First-principles data

| Crystal | Space group | Case | Functional | Result |
|---|---|---|---|---|
| tetragonal hafnium molybdenum nitride (HfMoN) | P4/nmm | - | PBEsol+DMFT | largest long-lived d-shell local moment in the paramagnetic state 0.064 μ_B; largest instantaneous d-shell moment m_inst 1.726 μ_B; ratio of the quasiparticle effective mass to the band mass 1.069 |
| zinc blende CuO | - | uniaxially strained by +2.4% along [110] | PBEsol+DMFT | largest long-lived d-shell local moment in the paramagnetic state 0.934 μ_B; largest instantaneous d-shell moment m_inst 0.972 μ_B |
| tetragonal Ru-Ir-Cu-Al compound RuIr2CuAl4 | P4mm | - | PBEsol+DMFT | largest long-lived d-shell local moment in the paramagnetic state 0.000 μ_B; largest instantaneous d-shell moment m_inst 1.344 μ_B; ratio of the quasiparticle effective mass to the band mass 1.036 |
| trigonal cobalt zinc silicide (Co2Zn2Si) | P-3m1 | - | PBEsol+DMFT | largest long-lived d-shell local moment in the paramagnetic state 0.124 μ_B; largest instantaneous d-shell moment m_inst 1.328 μ_B; ratio of the quasiparticle effective mass to the band mass 1.315 |